First-principles data

LaAl(110) slab (#63), top layer La, then La and, on the other side, top layer Al, then La by DFT (r2SCAN) -> mean surface energy 1.11 J/m², mean tensile surface stress averaged over directions 0.9 N/m
Ta₄W₃Fe(001) slab (#47), top layer TaFe, then TaW and, on the other side, top layer TaW, then TaW and TaW by DFT (r2SCAN) -> mean surface energy 2.81 J/m², mean tensile surface stress averaged over directions 3.4 N/m
La₃MgO(110) slab (#221), top layer 2 La, then LaMgO and, on the other side, top layer LaMgO, then 2 La by r2SCAN+rVV10 -> mean surface energy 1.18 J/m², mean tensile surface stress averaged over directions 0.9 N/m
LaPd₅(101̄1) slab (#191), top layer half a layer of Pd, then Pd and Pd and, on the other side, top layer half a layer of Pd, then LaPd₂ by DFT (r2SCAN) -> mean surface energy 1.51 J/m², mean tensile surface stress averaged over directions 1.3 N/m
SrAg2GeSi (I4mm), (101) surface, ending in Ag over Ge and, on the other side, ending in Sr over Ag and Si by DFT (r2SCAN) -> mean surface energy 1.01 J/m², mean tensile surface stress averaged over directions 0.4 N/m
FeBe₅(111) slab (#216), top layer 3 Be, then Fe and, on the other side, top layer Be, then Be and Fe by DFT (r2SCAN) -> mean surface energy 2.05 J/m², mean tensile surface stress averaged over directions 1.1 N/m
CrNb₃S₆(101̄0) slab (#182), top layer Nb₂S₄, then CrNb₂S₄ and, on the other side, top layer CrNb₂S₄, then CrNb₂S₄ by DFT (r2SCAN) -> mean surface energy 1.56 J/m², mean tensile surface stress averaged over directions 0.1 N/m
Ni3PtSi4 (Pm), (001) surface, ending in half a plane of Si over Ni, Ni, Si and Si and, on the other side, ending in half a plane of Si over Si and Pt by DFT (r2SCAN) -> mean surface energy 1.74 J/m², mean tensile surface stress averaged over directions 1.4 N/m
Zn₃BeSe₄(110) slab (#121), top layer Se, then 2 Zn and, on the other side, top layer ZnBeSe₂, then Se by DFT (r2SCAN) -> mean surface energy 0.45 J/m², mean tensile surface stress averaged over directions 0.4 N/m
La₄Ge₃(110) slab (#220), top layer half a layer of Ge, then LaGe by DFT (r2SCAN) -> mean surface energy 1.08 J/m², mean tensile surface stress averaged over directions 0.0 N/m
Cr₃Ge(110) slab (#223), top layer Ge, then Cr and, on the other side, top layer Cr, then Cr and Cr by DFT (r2SCAN) -> mean surface energy 1.71 J/m², mean tensile surface stress averaged over directions -0.7 N/m
SrAg₂InGe(103) slab (#44), top layer In, then Ge and, on the other side, top layer 2 Ag, then Sr by DFT (r2SCAN) -> mean surface energy 0.71 J/m², mean tensile surface stress averaged over directions 0.1 N/m